Calculated properties

* one Au atom on free-standing monolayer h-BN with a 21.8° tilt boundary of pentagons and heptagons, with B-B bonds: HSE06+rVV10 on r2SCAN+rVV10 geometries (remark: the same calculation in r2SCAN+rVV10 missed its lab check) E$_{bind}$ at the most favourable binding site, free-atom reference, positive when bound 1.09 eV, ΔE$_{TS}$ for atom permeation, referenced to the gas-phase atom 3.69 eV, lowest-energy-site energy with respect to an adatom on the pristine monolayer -0.76 eV, transition-state energy of through-layer migration, adatom on the pristine layer as reference 4.02 eV
* W (110), bare, reaction HfCp(NMe2)3 → C11H22HfN3* + H* (by C-H scission; HfCp(NMe2)3 = (cyclopentadienyl)tris(dimethylamido)hafnium) at a full inhibitor layer of 1-hexyne (bound by BuCCH → C6H9* + ½ H2; 5.4 per nm²), 1.48 nm² cell: optB88-vdW//r2SCAN+rVV10 (remark: not checked against measurements; from a constrained structure, not a true saddle) transition-state energy relative to the separated reactants 4.66 eV, surface reaction barrier starting from the adsorbed state 5.49 eV, ΔE$_{TS}$ = E$_{TS}$(with inhibitor) − E$_{TS}$(without inhibitor), best site on each surface 7.18 eV
* amorphous ternary oxide containing gallium and zinc in a mole ratio of 2 to 1, O atom (bonded to 2 Ga and 1 Zn; to 3 Ga and 1 Zn without the defect; 3.86 Å from the defect) at interstitial H (charge +1; as a hydroxyl; nearest metals Zn at 2.3 Å, Ga at 2.4 Å, Zn at 2.6 Å, Zn at 2.8 Å and Ga at 3.1 Å): LAK on r2SCAN geometries (remark: such values missed their lab check; a learned potential made the glass) nuclear quadrupole coupling constant C_Q of ¹⁷O -3.24 MHz
* B-Ta$_{2}$O$_{5}$, Ru$_{Ta}$ defect: r2SCAN with HSE06 band edges (remark: a further charge may be stable) most positive stable charge state 3 e, q$_{min}$ (lowest stable charge state) -3 e
* adsorbed layer of Br atoms on Si-terminated tetragonal MoSi$_{2}$(112), 1.24 nm² cell: r2SCAN+rVV10//rev-vdW-DF2 (remark: not checked against measurements; the surface itself rearranges) average formation energy per adsorbate with respect to Br$_{2}$ gas, 6.5 adsorbates/nm² -1.85 eV, average formation energy per adsorbate with respect to Br$_{2}$ gas, 8.1 adsorbates/nm² -1.70 eV, average formation energy per adsorbate with respect to Br$_{2}$ gas, 9.7 adsorbates/nm² -1.46 eV
* CH$_{3}$CH* → CH$_{3}$C* + H* on the Mo/N-terminated β-Mo$_{2}$N(001) surface: rev-vdW-DF2 (remark: not checked against measurements) reaction energy at infinite separation of the adsorbed species -0.64 eV
* diamond cubic Si, nearest-neighbor Al$_{Si}$–Au$_{Si}$ pair, charge +1, spin 1/2, about Cs symmetry: DD-PBE0 on HSE06 geometries total spin population on the Al atoms 0.02 electrons, total spin population on the Au atoms 0.13 electrons, total spin population on the Si atoms 0.85 electrons
* bare C54-TiSi2(001), etch step CCl4(g) → CCl (on 2 Si and 1 Ti) + Cl (on 1 Si and 1 Ti) + 2 Cl (each on 1 Ti) (CCl4 breaking its C-Cl bond), 1.57 nm² cell: RPBE//r2SCAN+rVV10 (remark: not checked against measurements; the surface is metastable, as it has a lower form) ΔE$_{rxn}$ (separated reactants → product) -6.44 eV
* m-HfO$_{2}$, Mn$_{Hf}$ defect, charge -2, spin 5/2, about C1 symmetry, nucleus: O with 2 Hf at 1.98 to 2.05 Å and 1 Mn at 2.11 Å, 2.11 Å from the atom with the most spin: r2SCAN on HSE06 geometries (remark: the sign means little, as η is near 1) ¹⁷O quadrupole coupling constant 0.50 MHz
* boron-doped HfO$_{2}$, antipolar orthorhombic phase (Pbca), 12.5% of cation sites doped, 3.12% of oxygen sites vacant as compensation, stress-free, one quasi-random Hf28B4O62 cell: r2SCAN+rVV10 (remark: not checked against measurements) pseudocubic lattice parameter, shortest axis 5.003 Å, b$_{pc}$ (a$_{pc}$ ≤ b$_{pc}$ ≤ c$_{pc}$) 5.063 Å, longest pseudocubic axis 5.186 Å
* scandium and vanadium co-doped tetragonal-phase ZrO$_{2}$ (P42/nmc), at 3.12% and 3.12% of cation sites, respectively, stress-free, one quasi-random Zr30ScVO64 cell: LDA (remark: the same calculation in r2SCAN+rVV10 missed its lab check) mean static dielectric constant at fixed strain 35.9, minimum principal static dielectric constant (clamped, constant strain) 23.6, second-largest principal static permittivity at constant strain 41.5, largest principal static ε$_{r}$ at constant strain 42.7
* IrCl₃⁻ + OH channel of dissociative attachment to IrCl₃(OH) in the gas phase: r2SCAN-D4//ωB97X-D3(BJ) (remark: not checked against measurements; a ground state's spin is unsure) thermodynamic energy threshold E$_{thr}$ at 0 K -0.28 eV
* amorphous 1:3:6 indium-gallium-zinc oxide, O atom (bonded to 1 Ga and 2 Zn; 3.83 Å from the defect) at interstitial H (charge -1; as a hydroxyl; nearest metals Zn at 2.4 Å, Zn at 2.4 Å, Zn at 2.6 Å, Zn at 2.7 Å and In at 2.7 Å): HSE06 on r2SCAN geometries (remark: such values missed their lab check; a learned potential made the glass; it may ionize in a larger cell; metals trap two of the electrons, and in HSE06 such forms are almost never as stable as charge +1) nuclear quadrupole coupling constant C_Q of ¹⁷O 4.87 MHz
* a free-standing (100) film of 6 cation layers cut from monoclinic (P21/c) ZrO2, with 3 H2O taken up on each face per 28 Å² cell: one-shot HSE06 on r2SCAN+rVV10 orbitals and geometries (remark: not checked against measurements; some molecules are loosely bound and turn easily; sensitive to the arrangement of H; the k-mesh can miss a band edge) electron affinity E$_{vac}$ − E$_{C}$ (bulk E$_{C}$, avg. of both faces) 1.96 eV
* amorphous In-Ga-Zn oxide (In:Ga:Zn = 4:2:3), In atom (bonded to 6 O; 2.98 Å from the defect) at interstitial H (charge -1; as H on metal; nearest metals Zn at 1.6 Å, In at 2.1 Å, In at 2.9 Å, In at 3.0 Å and In at 3.1 Å): r²SCAN (remark: such values missed their lab check, which had only other elements; a learned potential made the glass; usually not the lowest form at this charge) ¹¹⁵In NMR quadrupolar coupling parameter C_Q 158 MHz, quadrupolar asymmetry parameter η$_{Q}$ 0.40
* Ti(NH)I₃(ads) → TiI₃(ads) + NH(ads) on mixed-terminated (N/Ti) TiN(100): r2SCAN+rVV10//rev-vdW-DF2 (remark: the same calculation in rev-vdW-DF2 missed its lab check) activation energy from the adsorbed reactant 2.77 eV
* wurtzite GaN with Y on 25% of the cation sites, stress-free, one quasi-random Ga36Y12N48 cell, uniform polarization reversal through the layered hexagonal structure: HSE06 on r2SCAN+rVV10 geometries (remark: not checked against measurements) polarisation switching barrier 313.3 meV per formula unit
* H-covered (000-1) face of 4H-SiC, reaction AlCH3(g) + H* → AlH(CH3)* (insertion in a surface bond) at a surface C atom, 0.98 nm² cell: transition-state theory on ωB97M-V//r2SCAN+rVV10 (remark: not checked against measurements) log rate (base 10, s⁻¹ per free site) with the gas at 1 Torr as the initial state, at 1100 °C -3.4, log rate (base 10, s⁻¹ per free site) with the gas at 1 Torr as the initial state, at 1350 °C -2.3, log rate (base 10, s⁻¹ per free site) with the gas at 1 Torr as the initial state, at 1600 °C -1.4
* the gas-phase dissociation TeBr3 → TeBr2 + Br: PBE0-D3(BJ)//ωB97X-D3(BJ) (remark: not checked against measurements) D_0 1.30 eV
* adsorbed CH$_{3}$NC(CH$_{3}$)NCO on Cu(111): rev-vdW-DF2 minimum bond length from adsorbed-species nitrogen to surface copper 2.02 Å, minimum bond length from adsorbed-species carbon to surface copper 1.98 Å, max. C-N bond length (adsorbate) 1.46 Å, r(C–C) within the adsorbate 1.50 Å, d(C–O) in the adsorbate 1.21 Å
* Rh [Fm-3m, No. 225], W$_{Rh}$ defect: GGA-PBEsol (remark: this method missed its lab check) relaxation volume 1.9 Å3, biaxial strain coefficient of the formation energy, (111) plane, tensile strain positive -53 meV/%, ∂E$_{form}$/∂ε for [100] uniaxial loading with free lateral relaxation, tensile strain positive -14 meV/%
* wurtzite AlN [P63mc], Zr on Al's site next to a vacancy of Al, in its lowest form at each charge: DD-r2SCAN (remark: not checked against measurements) ε(-1/-2) − E$_{v}$ 3.05 eV, pressure coefficient of the energy separation from the VBM up to the (-1/-2) level 4 meV/GPa, ∂(E$_{CBM}$ − ε(-1/-2))/∂P 40 meV/GPa
* electron-induced loss of a singly charged oxygen cation from gas-phase ReO(NH$_{2}$) leaving neutral Re(NH$_{2}$) and 2 free electrons: ωB97M-V//ωB97X-D3(BJ) (remark: not checked against measurements) thermodynamic energy threshold E$_{thr}$ at 0 K 20.40 eV
* aqueous-phase Si–Cl hydrolysis of Si(OH)$_{3}$-Cl by H2O, 3 further explicit waters, in pure water, an alternative to the lowest path found, direct path with no adduct: ωB97M-V/C-PCM//B3LYP-D4 (remark: this method missed its lab check) activation free energy at 25 °C (largest rise from the reactants or any earlier minimum) 41.6 kJ/mol
* clean RuAl(110), O atom (bonded to C, and to Al of the surface) of intact adsorbed COS, coverage 1.00 per nm²: r2SCAN ΔSCF on r2SCAN+rVV10 geometries (remark: its lab check passed, but had no case like this; at best metastable, as a reacted form is lower) O 1s XPS peak position on a Fermi-referenced binding-energy scale calibrated with one measured line 530.35 eV
* rutile SnO$_{2}$ [P4$_{2}$/mnm, No. 136], nearest-neighbor N$_{O}$–V$_{O}$ pair, charge +2, spin 1/2, about C2v symmetry, nucleus: N with 3 Sn at 2.07 to 2.25 Å, part of the defect and with the most spin: HSE06 isotropic hyperfine parameter A$_{iso}$ of ¹⁴N 33.4 MHz, axial part b of the ¹⁴N hyperfine interaction (A∥ = a$_{iso}$ + 2b) 42.2 MHz, C$_{Q}$(¹⁴N) 3.44 MHz, electric field gradient asymmetry parameter 0.06, integrated spin magnetization in the atom's Voronoi volume 0.942 electrons, site-projected net spin of s character (PAW sphere) 0.024 electrons
* low-density non-crystalline InGaZnO$_{4}$ (mass density 5.53 g/cm³), Zn atom (bonded to 4 O; 3.50 Å from the defect) at interstitial H (charge -1; as a hydroxyl; nearest metals Ga at 2.4 Å, Zn at 2.5 Å, Ga at 2.7 Å, In at 2.9 Å and Zn at 3.0 Å): r²SCAN (remark: such values missed their lab check; a learned potential made the glass; metals trap two of the electrons, and in HSE06 such forms are almost never as stable as charge +1; includes a lasting rearrangement of the glass) ⁶⁷Zn NMR quadrupolar coupling parameter C_Q 39.3 MHz, quadrupolar asymmetry parameter η$_{Q}$ 0.70
* reaction Co(SiCl$_{3}$)(CO)(g) + e⁻ → Co(SiCl$_{3}$)⁺(g, rearranged) + CO(g) + 2e⁻: r2SCAN-D4//ωB97X-D3(BJ) (remark: not checked against measurements; a ground state's spin is unsure) thermodynamic energy threshold E$_{thr}$ at 0 K 9.63 eV
* gas-phase reaction Hf(CH3O)(MeCp)2(CH3) + cyclo[NHSiH2NHSiH2] → Hf(NHSiH2NHSiH2OCH3)(MeCp)2(CH3), second reactant: a molecular model of a silazane ring of two Si; surface modeled: silicon nitride: r2SCAN-D4//ωB97X-D3(BJ) (remark: not checked against measurements; a structure keeps a stray imaginary mode) Δ$_{r}$H(298 K) -96.8 kJ/mol
* bilayer of PtSSe (S-Pt-Se from the bottom) on H-MoTe2 in AbA AbC stacking, sites lettered from the bottom, anions in capitals, strained to a common lattice: HSE06-D3(BJ) on r2SCAN+rVV10 geometries (remark: not checked against measurements; sensitive to the layer spacing, which this method didn't relax) total energy relative to the AbA BcA stacking configuration 214.52 meV per unit cell
* beta-Ga$_{2}$O$_{3}$ [C2/m, No. 12], Li$_{Ga}$ defect, on the Ga site with 4 O neighbours at a mean 1.84 Å, net spin 1 μB at charge -1 and 0 μB at charge -2, in a metastable form at charge -2: DD-r2SCAN (remark: the host also self-traps holes; from an extrapolated curve; such barriers missed their lab check, and real ones can be far lower) height of the crossing point above the initial-state minimum in the configuration coordinate diagram, hole capture at q = -2 0.43 eV
* adsorbed PF$_{3}$ on Mo(110): r2SCAN+rVV10//rev-vdW-DF2 (remark: the same calculation in rev-vdW-DF2 missed its lab check) adsorption energy (negative values indicate binding) -1.88 eV, energy of formation from HF(g), PH$_{3}$(g) and H$_{2}$(g) -3.28 eV